Task: estimate the r²SCAN+rVV10 result for monoclinic C13H13N3O in Pc.
Answer: EFG Vzz (O) -14.1 ×10²¹ V/m², electric field gradient asymmetry η at the oxygen nucleus 0.45, unsigned quadrupole coupling constant (QCC) of O 8.73 MHz and highest-frequency O NQR line 2.53 MHz

Q: What does DFT (r2SCAN) give for triclinic SrPt2O4 in P-1?
A: The ρλ product along the least favorable axis is 274 ×10⁻¹⁶ Ω m².

Task: estimate the DFT (r2SCAN) result for cubic BaAl3Ge3 in Pm-3n.
Answer: optical reflectivity R at 450 nm 57 %, optical reflectivity R at 550 nm 46 %, optical reflectivity R at 633 nm 43 % and optical reflectivity R at 650 nm 42 %

Q: What does DFT (r2SCAN) give for orthorhombic Eu2PdZn in Pmc21?
A: The density of states at the Fermi level is 0.64 per eV per atom.

Task: estimate the DFT (r2SCAN) result for monoclinic LiYbW2O8 in P2/c.
Answer: shear modulus G 44.5 GPa, Young's modulus (Y) 116 GPa, Poisson's coefficient ν 0.31, ρ 7.83 g/cm^3, bulk modulus 96.3 GPa and elastic anisotropy (universal index) 1.1
Experiment gives it a density of 7.89 g/cm³ (single crystal, X-ray density).

Q: What does DFT (r2SCAN) give for LuRh in Pm-3m?
A: The incompressibility is 135 GPa.

Task: estimate the r²SCAN shifted to the HSE06 gap + SOC result for rhombohedral K4Ac3BiO8 in R-3m.
Answer: threshold energy for direct absorption of 1 per micrometer 3.79 eV, calculated optical absorption onset relative to Eg 0.00 eV, threshold energy for direct absorption of 10 per micrometer 3.79 eV, direct absorption coefficient at 589 nm 0.00 per μm and limiting efficiency of a 0.5-micrometre-thick solar cell based on the direct absorption spectrum 0.3 %

Task: estimate the DFT (r2SCAN) result for triclinic Sc13Al2 in P-1.
Answer: electron occupation of the 3d subshell per scandium atom 1.9, Sc 3d-band center vs. EF (occupied states) -0.88 eV, electron occupation of the 3p subshell per aluminum atom 2.8 and Al 3p-band center vs. EF (occupied states) -1.91 eV

Task: estimate the r²SCAN+rVV10 result for monoclinic C22H34Cu2I2O4S4 in C2/m.
Answer: elastic tensor component C44 6.1 GPa, elastic tensor component C55 6.9 GPa, elastic tensor component C66 7.8 GPa, elastic tensor component C15 -1.3 GPa, elastic tensor component C25 0.9 GPa and elastic tensor component C35 1.1 GPa

Q: What does DFT (r2SCAN) give for Cu7Ag in P4/mmm?
A: The interband contribution to ε2 at 0.5 eV is 14, the interband contribution to ε2 at 0.75 eV is 3.9, the interband contribution to ε2 at 1 eV is 1.6, the interband contribution to ε2 at 1.25 eV is 0.76, the interband contribution to ε2 at 1.5 eV is 0.46 and the interband contribution to ε2 at 2 eV is 7.0.

Task: estimate the DFT (r2SCAN) result for Ni2RhZn in Cmmm.
Answer: unscreened Drude plasma energy 5.95 eV, minimum unscreened ħω_p over polarizations 5.21 eV, Q_LSP (−ε′/ε″) at 633 nm 0.63, opaque-surface solar absorptance α_sol 29 %, visible light transmittance of a 10 nm film 23 % and width of the hyperbolic region 0.00 eV

Q: What does DFT (r2SCAN) give for tetragonal Ta8Ir in I4/mmm?
A: The enthalpy of formation is -0.22 eV per atom.

Q: What does DFT (r2SCAN) give for tetragonal ScTi2AlN in P4/mmm?
A: The orbital-resolved DOS at EF for Sc 3d (eV⁻¹ per Sc atom) is 0.65, the orbital-resolved DOS at EF for Ti 3d (eV⁻¹ per Ti atom) is 1.37, the orbital-resolved DOS at EF for Al 3p (eV⁻¹ per Al atom) is 0.096 and the orbital-resolved DOS at EF for N 2p (eV⁻¹ per N atom) is 0.065.

Q: What does r²SCAN+U give for tetragonal Ba2LaFe2O7 in I4/mmm?
A: The orbital-resolved DOS at EF for Ba 5d (eV⁻¹ per Ba atom) is 0.003, the orbital-resolved DOS at EF for La 5d (eV⁻¹ per La atom) is 0.002, the orbital-resolved DOS at EF for La 4f (eV⁻¹ per La atom) is 0.002, the orbital-resolved DOS at EF for Fe 3d (eV⁻¹ per Fe atom) is 0.094 and the orbital-resolved DOS at EF for O 2p (eV⁻¹ per O atom) is 0.090.

Q: What does r²SCAN+U give for orthorhombic KCuCrF6 in Pnma?
A: The electron occupation of the 3p subshell per potassium atom is 6.0, the centroid of the occupied K 3p PDOS (E_VBM = 0) is -11.35 eV, the electron occupation of the 3d subshell per copper atom is 9.1, the centroid of the occupied Cu 3d PDOS (E_VBM = 0) is -3.60 eV, the electron occupation of the 3d subshell per chromium atom is 3.9 and the centroid of the occupied Cr 3d PDOS (E_VBM = 0) is -2.13 eV.

Q: What does r²SCAN+rVV10 give for orthorhombic BaAu2SiS4 in I222?
A: The EFG Vzz (S) is -10.7 ×10²¹ V/m², the electric field gradient asymmetry η at the sulfur nucleus is 0.71, the unsigned quadrupole coupling constant (QCC) of S is 18.0 MHz and the highest-frequency S NQR line is 9.71 MHz.

Q: What does DFT (r2SCAN) give for cubic FeRh6Ir in Fm-3m?
A: The highest spin moment in any atom-centred sphere is 3.49 μ_B.

Task: estimate the DFT (r2SCAN) result for hexagonal SrNi6Ge4 in P-6m2.
Answer: incompressibility 144 GPa

Q: What does r²SCAN+rVV10 give for tetragonal ZnAt2 in P42/nmc?
A: The atomic volume is 38.7 Å^3/atom.

Q: What does DFT (r2SCAN) give for orthorhombic PrRu2Al10 in Cmcm?
A: The ratio of absorption cross-section to particle volume for a small sphere suspended in water at wavelengths of 400 to 700 nm is 9.6 μm²/μm³ and the ratio of absorption cross-section to particle volume for a small sphere suspended in water at wavelengths of 700 to 1350 nm is 3.3 μm²/μm³.

Task: estimate the DFT (r2SCAN) result for SrRh2Zn2 in I4/mmm.
Answer: ρλ product along the least favorable axis 26.1 ×10⁻¹⁶ Ω m²

Q: What does DFT (r2SCAN) give for orthorhombic Y2Au3Al5 in Ibam?
A: The unscreened Drude plasma energy is 3.87 eV, the minimum unscreened ħω_p over polarizations is 3.71 eV, the energy of the lowest plasmon mode is 14.13 eV, the opaque-surface solar absorptance α_sol is 42 %, the visible light transmittance of a 10 nm film is 29 % and the width of the hyperbolic region is 0.00 eV.

Q: What does DFT (r2SCAN) give for Ru2MnAl in P4/mmm?
A: The shear modulus G is 132 GPa, the Young's modulus (Y) is 329 GPa, the Poisson's coefficient ν is 0.25, the ρ is 8.93 g/cm^3, the bulk modulus is 217 GPa and the elastic anisotropy (universal index) is 0.29.

Task: estimate the DFT (r2SCAN) result for monoclinic Sr2Ag2Ge in C2/c (remark: metallic, and in good metals electrons carry most of the heat).
Answer: Pugh's ductility index (B/G) 2.50, longitudinal sound velocity 3.45 km s⁻¹, transverse sound velocity 1.76 km s⁻¹, average acoustic velocity 1.98 km s⁻¹, Debye temperature 199 K and κ_min 0.45 W/(m K)